First-principles data

We ran SCAN on orthorhombic Zr$_3$Ti$_3$C$_2$N$_4$ (Pmm2, orthorhombic) (+2.4% [010] uniaxial strain) and found that its density of states N(E) averaged over approximately E$_F$ ± 0.4 eV is 0.340 states/eV per atom.
We ran r²SCAN on PuSi (Pnma) and found that its density of states N(E) averaged over approximately E$_F$ ± 0.4 eV is 1.142 states/eV per atom, its spin polarisation near the Fermi level is 69.47 % and its highest spin magnetic moment among all atomic sites is 5.364 Bohr magnetons.
We ran GGA-PBEsol on cubic As$_4$GeS$_8$ (F-43m, cubic) (at 1.5 gigapascals) and found that its median photon energy hν for optical transitions is 3.479 eV.
When ScRe5 (C2/m) is calculated with MGGAC, the computed bandgap is 0.00 eV.
We ran PET-OMAD-S (machine-learned potential) on Sc2Se3 (Fddd) (+2% biaxial strain in the (001) plane, other dimensions held) and found that its energy relative to the unstrained structure is 6.255 meV/atom and its mean in-plane normal stress in the tension-positive convention is 2.073 GPa.
We ran HSE06 on Pt2NiAl4 (R-3m) and found that its ΔE$_f$ is -1.01 eV/atom.
When C15 TaCo$_2$ is calculated with LDA, the density of states N(E) averaged over approximately E$_F$ ± 0.2 eV is 1.656 states/eV per atom and the highest spin magnetic moment among all atomic sites is 0.000 Bohr magnetons.
When rhombohedral Li$_3$AgCl$_4$ (lithium silver chloride) (R3m, rhombohedral) is calculated with WC, the conduction-band effective mass is 0.61 m0.
When BSe (R-3m) (at 1 GPa) is calculated with r²SCAN+D3(BJ), the atomic volume is 15.7 Å3/atom.
When monoclinic ordered Zr$_{0.5}$Ti$_{0.5}$Se$_2$ (P2/m, monoclinic) (-3% [010] uniaxial strain) is calculated with r²SCAN+D3(BJ), the lattice constant a is 6.127 angstrom, the unit-cell edge length b is 3.559 angstrom, the length of lattice vector c is 6.397 angstrom, the ρ$_{calc}$ is 5.416 g/cm3, the nearest-neighbor distance averaged over all atoms is 2.580 angstrom and the d$_{min}$(Se–first shell) is 2.555 angstrom.
When monoclinic ordered ScSi$_{1.5}$Ge$_{0.5}$ (Pm, monoclinic) is calculated with r²SCAN, the density of states N(E) averaged over approximately E$_F$ ± 0.2 eV is 0.354 states/eV per atom.
When Ti2FeIr2PdZnGa (I212121, orthorhombic) (-2.4% uniaxial strain along [100]) is calculated with vdW-DF2, the density of states N(E) averaged over approximately E$_F$ ± 0.4 eV is 0.373 states/eV per atom, the spin polarisation near the Fermi level is 3.96 % and the highest spin magnetic moment among all atomic sites is 0.476 Bohr magnetons.
When hexagonal SrCaPt$_6$Ga$_4$ intermetallic (P6/mmm, hexagonal) is calculated with HISS, the atomic volume is 17.9 Å3/atom.
We ran r²SCAN on triclinic CoIrSb$_2$O$_8$ (P-1, triclinic) (-1.5% equibiaxial strain in (010)) and found that its lattice constant a is 4.487 angstrom, its unit-cell edge length b is 5.349 angstrom, its length of lattice vector c is 5.880 angstrom, its ρ$_{calc}$ is 7.863 g/cm3, its nearest-neighbor distance averaged over all atoms is 1.915 angstrom and its d$_{min}$(O–first shell) is 1.814 angstrom.
When cubic ZrCd$_3$ intermetallic (Pm-3m, cubic) is calculated with LDA (remark: doubtful: it includes the strain energy of another functional's geometry), the ΔE$_f$ is -0.14 eV/atom.
When trigonal TaSi$_3$CGe$_3$ (P3m1, trigonal) is calculated with SCAN+rVV10, the density of states N(E) averaged over approximately E$_F$ ± 0.2 eV is 0.260 states/eV per atom.